DFT results

r2SCAN+rVV10 predicts that Ba7Sb4O [No. 12] has a volume of 42.0 Å³ per atom.